First-principles data

α-Al2O3 in R-3c, #167, Ge–H defect pair (Ge_{Al}–H_{i}), charge +1, spin 1/2, about C1 symmetry, nucleus: O with 3 Al at 1.85 to 1.99 Å and 1 Ge at 1.93 Å, 1.93 Å from the atom with the most spin by r2SCAN on HSE06 geometries (remark: this charge is never the stable one) → net spin on the atom (in its Voronoi cell) 0.122 electrons
zincblende Si0.5Ge0.5 in F-43m, #216, N incorporated on the Si sublattice (N_{Si}), an ordered alloy, charge 0, spin 1/2, about Td symmetry, nucleus: Ge with 4 Si at 2.40 Å, 5.71 Å from the atom with the most spin, mean of 12 alike by PBEsol on HSE06 geometries → net spin on the atom (in its Voronoi cell) 0.000 electrons
Si, interstitial Os atom (Os_{i}), charge -1, spin 1/2, about D2d symmetry, nucleus: Si with 4 Si at 2.35 to 2.36 Å, 4.49 Å from the atom with the most spin, mean of 8 alike by r2SCAN on HSE06 geometries → net spin on the atom (in its Voronoi cell) 0.011 electrons
beta-Si3N4, Mn incorporated on the Si sublattice (Mn_{Si}), charge 0, spin 3/2, about Cs symmetry, nucleus: Si with 4 N at 1.73 to 1.75 Å, 3.1 Å from the atom with the most spin, mean of 2 alike by r2SCAN on HSE06 geometries → net spin on the atom (in its Voronoi cell) 0.010 electrons
baddeleyite-type HfO2, Ti–vacancy defect pair (Ti_{Hf}–V_{O}), charge -1, spin 1/2, on the O site with 3 Hf at a mean 2.08 Å, about C1 symmetry, nucleus: Hf with 6 O at 2.03 to 2.27 Å, 3.31 Å from the atom with the most spin by HSE06 → net spin on the atom (in its Voronoi cell) -0.045 electrons, net s spin on the atom (in its PAW sphere) -0.001 electrons, net p spin on the atom (in its PAW sphere) -0.001 electrons, net d spin on the atom (in its PAW sphere) -0.026 electrons
ZnO, Se incorporated on the O sublattice (Se_{O}), charge +1, spin 1/2, about C1 symmetry, nucleus: Se with 4 Zn at 2.38 to 2.49 Å, part of the defect and with the most spin by r2SCAN on HSE06 geometries → net spin on the atom (in its Voronoi cell) 0.339 electrons
4H-SiC, interstitial Ni atom (Ni_{i}), 4H polytype, charge +2, spin 1, about C3v symmetry, nucleus: Si with 4 C at 1.87 to 1.91 Å, 3.97 Å from the atom with the most spin, mean of 3 alike by r2SCAN on HSE06 geometries → net spin on the atom (in its Voronoi cell) 0.026 electrons
α-quartz SiO2, Al–F defect pair (Al_{Si}–F_{i}), charge -1, spin 1/2, about C1 symmetry, nucleus: Si with 4 O at 1.59 to 1.62 Å, 3.14 Å from the atom with the most spin by r2SCAN on HSE06 geometries → net spin on the atom (in its Voronoi cell) -0.001 electrons
wurtzite GaN in P63mc, Fe on Ga's site, charge 0, spin 5/2, about C3v symmetry, nucleus: Fe with 4 N at 1.96 to 1.97 Å, part of the defect and with the most spin by r2SCAN on HSE06 geometries → net spin on the atom (in its Voronoi cell) 3.993 electrons
zircon-type HfSiO4, Si-site vacancy (V_{Si}), charge +1, spin 3/2, about Cs symmetry, nucleus: Si with 5 O at 1.65 to 1.78 Å, part of the defect, 3.28 Å from the atom with the most spin by HSE06 (remark: this charge is never the stable one; a lower, rearranged state exists; the state is in doubt; the ground state is unsure) → net spin on the atom (in its Voronoi cell) -0.017 electrons, net s spin on the atom (in its PAW sphere) -0.003 electrons, net p spin on the atom (in its PAW sphere) -0.008 electrons, net d spin on the atom (in its PAW sphere) -0.005 electrons
monoclinic ZrO2 in P21/c, C on O's site next to a vacancy of O, charge -1, spin 1/2, on the O site with 4 Zr at a mean 2.21 Å and the O site with 3 Zr at a mean 2.09 Å, about C1 symmetry, nucleus: Zr with 6 O at 2.04 to 2.28 Å, with the most spin by PBEsol on HSE06 geometries → net spin on the atom (in its Voronoi cell) 0.303 electrons
ordered Hf0.5Zr0.5O2 in Pc, #7, vacancy–vacancy defect pair (V_{O}–V_{Zr}), polar orthorhombic phase, Hf and Zr in alternate (001) planes, charge -3, spin 1/2, on the O site with 1 Hf and 2 Zr at a mean 2.11 Å, about C1 symmetry, nucleus: Hf with 7 O at 2.03 to 2.28 Å, 3.5 Å from the atom with the most spin by r2SCAN on HSE06 geometries → net spin on the atom (in its Voronoi cell) 0.010 electrons
zinc-blende GaP in F-43m, interstitial H, charge 0, spin 1/2, about C3v symmetry, nucleus: P with 4 Ga at 2.36 to 2.37 Å, 2.37 Å from the atom with the most spin, mean of 3 alike by HSE06 (remark: this charge is never the stable one) → net spin on the atom (in its Voronoi cell) 0.041 electrons, net s spin on the atom (in its PAW sphere) 0.004 electrons, net p spin on the atom (in its PAW sphere) 0.016 electrons, net d spin on the atom (in its PAW sphere) 0.002 electrons
cubic diamond (C), F on a lattice site (F_{C}), charge -2, spin 1/2, about Cs symmetry, nucleus: C with 4 C at 1.53 to 1.55 Å, 2.33 Å from the atom with the most spin, mean of 2 alike by r2SCAN on HSE06 geometries → net spin on the atom (in its Voronoi cell) 0.027 electrons
Si2N2O in Cmc21, Al on Si's site next to a vacancy of O, charge 0, spin 1/2, about C1 symmetry, nucleus: Si with 1 O at 1.62 Å and 3 N at 1.72 to 1.74 Å, 3.02 Å from the atom with the most spin by HSE06 (remark: this charge is never the stable one) → net spin on the atom (in its Voronoi cell) 0.006 electrons, net s spin on the atom (in its PAW sphere) 0.001 electrons, net p spin on the atom (in its PAW sphere) 0.003 electrons, net d spin on the atom (in its PAW sphere) 0.001 electrons
hexagonal La2O3 in P-3m1, #164, N–vacancy defect pair (N_{O}–V_{La}), charge +1, spin 1/2, on the O site with 4 La at a mean 2.39 Å, about C1 symmetry, nucleus: La with 7 O at 2.35 to 2.68 Å and 1 N at 3.24 Å, 3.24 Å from the atom with the most spin by r2SCAN on HSE06 geometries → net spin on the atom (in its Voronoi cell) 0.005 electrons